Relaxed structures from a DFT study of an O vacancy holding one H in amorphous Ga-Sn-Zn oxide (Ga:Sn:Zn = 1:2:4)

They can include metastable forms and reference structures, such as a clean host or a free molecule. Learned potentials proposed many of the starting structures, and made any amorphous part.

A periodic cell (Ga10HO94Sn20Zn40, charge +1), relaxed in HSE06:
165
Lattice="12.6784 0 0 0 12.6784 0 0 0 12.6784" pbc="T T T"
O 6.017 1.866 0.003
Sn 7.124 7.052 0.019
O 3.181 9.491 0.309
O 5.551 5.839 0.517
Zn 2.495 0.616 0.564
O 10.758 7.59 0.647
O 8.208 0.422 0.674
Zn 11.577 12.588 0.685
O 10.295 2.765 0.834
Zn 4.667 11.129 0.888
Zn 3.085 3.63 1.088
O 0.837 6.581 1.232
Sn 12.297 2.994 1.29
Zn 8.839 11.354 1.398
Zn 9.023 4.082 1.483
Sn 12.441 8.275 1.636
O 7.327 3.242 1.828
O 7.869 7.658 1.777
O 5.793 12.307 1.92
Sn 6.792 1.347 1.96
O 1.363 3.73 1.951
O 12.384 1.199 2.108
O 11.598 4.575 2.212
Zn 9.775 6.959 2.182
O 10.567 11.978 2.173
Ga 4.988 5.856 2.265
Zn 3.124 8.962 2.284
O 2.669 0.447 2.457
O 4.256 4.214 2.466
O 11 9.371 2.52
O 4.311 7.489 2.655
O 1.251 8.951 2.746
O 4.018 10.6 2.703
Sn 0.638 5.381 2.939
Zn 10.191 0.949 3.085
O 9.221 5.244 3.052
O 8.147 10.547 3.065
Ga 7.737 8.791 3.212
Ga 1.03 0.539 3.261
O 5.17 1.643 3.288
O 11.804 6.981 3.325
O 8.124 0.816 3.52
Sn 4.445 12.381 3.463
O 6.174 5.822 3.715
Sn 11.339 10.789 3.771
Ga 4.765 3.286 3.987
Zn 10.732 4.324 4.048
O 2.089 6.131 4.044
O 0.456 11.589 3.987
O 8.992 7.667 4.236
O 10.478 2.389 4.311
Zn 5.067 7.451 4.408
Zn 1.395 7.883 4.358
Sn 7.93 5.51 4.519
O 6.546 8.653 4.633
O 1.013 1.566 4.712
O 12.65 4.461 4.697
Sn 7.9 11.742 4.72
O 5.942 11.872 4.809
O 10.091 12.002 4.783
H 6.038 3.434 4.943
Zn 8.664 2.06 5.044
Sn 10.889 7.567 5.072
O 3.45 3.473 5.229
O 3.362 12.492 5.2
Zn 1.947 11.099 5.294
Zn 12.129 2.299 5.439
O 11.356 9.51 5.367
Zn 2.702 1.745 5.542
O 8.185 3.82 5.521
O 2.108 9.195 5.504
Zn 2.932 5.294 5.622
O 10.452 5.652 5.723
O 0.02 7.248 5.99
O 8.4 10.265 6.002
O 4.258 6.842 6.06
O 7.522 6.387 6.243
Sn 7.79 8.422 6.225
O 8.365 0.524 6.319
Sn 12.484 5.274 6.544
Zn 4.984 11.856 6.494
Zn 6.622 3.338 6.61
Zn 3.553 8.529 6.621
Ga 10.076 12.477 6.616
O 11.595 0.791 6.769
O 9.637 7.927 6.958
Zn 0.734 8.948 6.954
O 12.381 3.323 7.137
O 5.15 1.173 7.341
O 1.752 5.271 7.271
Zn 5.751 6.376 7.254
Zn 10.567 9.59 7.283
O 1.492 11.14 7.296
O 2.101 1.638 7.445
O 4.266 10.174 7.376
Zn 0.744 0.196 7.486
O 5.595 4.525 7.619
Zn 9.599 5.997 7.626
O 6.506 11.539 7.819
O 6.604 8.144 7.896
O 10.18 11.332 8.031
Zn 1.521 3.42 8.1
O 7.525 2.503 8.186
O 11.508 5.789 8.242
O 2.311 8.422 8.234
Sn 6.859 0.65 8.412
Ga 3.632 1.196 8.396
Zn 11.589 1.958 8.356
O 12.184 9.396 8.354
Zn 5.888 9.935 8.652
Sn 2.755 10.403 8.742
Zn 2.315 6.54 8.814
Ga 4.737 4.062 9.094
O 8.695 5.195 9.194
O 12.58 0.338 9.289
Zn 11.897 11.148 9.282
O 3.34 12.288 9.252
O 3.535 2.724 9.444
Ga 8.583 3.366 9.381
O 3.907 5.668 9.417
O 10.291 2.637 9.499
Zn 9.055 11.053 9.638
Zn 7.366 7.787 9.693
O 0.723 3.993 9.792
O 8.226 0.119 9.892
Zn 0.12 8.493 9.959
O 7.527 9.772 9.956
Sn 12.112 5.537 10.095
O 4.396 9.911 10.134
O 5.734 0.962 10.164
O 1.381 10.199 10.263
O 1.034 6.731 10.368
O 11.195 7.393 10.549
O 10.625 10.281 10.582
Zn 4.632 11.938 10.699
O 5.497 3.999 10.884
O 6.186 6.811 10.866
Zn 0.08 0.723 11.112
Zn 9.268 5.736 11.054
O 8.323 2.695 11.198
Zn 4.578 2.219 11.315
Zn 1.778 3.422 11.264
O 10.843 4.617 11.326
O 8.608 7.614 11.331
Sn 4.525 5.736 11.351
Sn 10.442 2.549 11.516
Sn 7.304 0.722 11.583
O 3.44 7.362 11.56
O 10.857 0.616 11.715
Ga 4.369 8.874 11.67
Sn 10.271 8.751 11.776
Ga 7.244 10.089 11.752
O 6.253 11.612 11.874
O 12.675 2.594 12.039
O 2.86 4.87 12.185
Sn 1.685 10.561 12.192
O 3.364 11.882 12.222
Zn 1.786 6.576 12.264
O 2.938 2.236 12.352
Zn 6.895 3.72 12.521
O 6.037 8.892 12.537
O 0.15 9.324 12.606
O 0.748 12.281 12.616
O 8.19 5.28 12.673
O 8.831 10.017 12.663
